Computed values

Within r2SCAN, Nb₃AlN (niobium aluminum nitride) [No. 63] is found to have a real part ε1 of the complex permittivity for 633 nm light of 3.0 and an imaginary dielectric function ε2(633 nm) of 25.
Li₂Cu₅Si₄O₁₄ [No. 2] was studied in r2SCAN, where its B/G ratio equals 1.55, its speed of sound (longitudinal) equals 6.02 km/s, its transverse elastic wave velocity vt equals 3.54 km/s, its Debye-averaged speed of sound equals 3.93 km/s, its ΘD equals 528 K and its minimum lattice thermal conductivity equals 1.5 W/mK.
intermetallic Hf₃NiAu₂Zn₃ [No. 189] was studied in r2SCAN, where its E_form equals -0.43 eV per atom.
Within r2SCAN, Ta4Ni4Ir5 [I4/m] is found to have a magnetization M of 0.11 μ_B/atom.
Within r2SCAN, Sc₆P₂O [No. 14] is found to have an interband part of Im ε(ω) at a photon energy of 0.5 eV of 44, an interband part of Im ε(ω) at a photon energy of 0.75 eV of 32, an interband part of Im ε(ω) at a photon energy of 1 eV of 27, an interband part of Im ε(ω) at a photon energy of 1.25 eV of 20, an interband part of Im ε(ω) at a photon energy of 1.5 eV of 19 and an interband part of Im ε(ω) at a photon energy of 2 eV of 11.
Within r2SCAN, FrTl(SO₄)₂ [No. 148] is found to have a valence-band separation Ev1 − Ev2 of 0.00 eV.
Mg2Co3CrS8 [R-3m] was studied in r2SCAN, where its magnetization M equals 0.00 μ_B/atom.
Within r²SCAN+rVV10, CsGeAsCl₆ [No. 149] is found to have a valence-band separation Ev1 − Ev2 of 0.40 eV.
intermetallic ScGa₅ [No. 65] was studied in r2SCAN, where its reflectivity (450 nm) equals 75 %, its reflectivity (550 nm) equals 76 %, its reflectivity (633 nm) equals 77 % and its reflectivity (650 nm) equals 76 %.
K₂NaPbF₈ (potassium sodium lead fluoride) [No. 10] was studied in r2SCAN, where its size of the Na NMR quadrupolar coupling CQ equals 3.17 MHz, its highest zero-field quadrupole resonance frequency of the Na nuclei equals 1.73 MHz, its electric field gradient Vzz at Pb equals 26.8 ×10²¹ V/m² and its ηQ(Pb) equals 0.08.
ThCu₂P₂ (thorium copper phosphide) [No. 164] was studied in GW (G0W0 from HSE06), where its Z factor at the valence band edge equals 0.76 and its Z_CBM equals 0.78.
CuAuGe (copper gold germanide) [No. 129] was studied in r2SCAN, where its electronic DOS at the Fermi energy equals 0.34 per eV per atom.